Calculated properties

Task: estimate the HSE06 hybrid DFT result for SrGaUO5 in C2/c, #15.
Answer: computed smallest direct gap 3.93 eV

Q: What does r2SCAN meta-GGA give for Mg2Rh2Ge in P4/mbm, #127?
A: The plasma energy is 4.74 eV, the root-mean-square Fermi velocity is 5.30 ×10⁵ m/s, the bulk resistivity × electron mean free path is 13.2 ×10⁻¹⁶ Ω m², the minimum plasma frequency is 3.77 eV, the ωp,max is 6.24 eV and the resistivity scaling figure of merit ρλ for the best axis is 8.23 ×10⁻¹⁶ Ω m².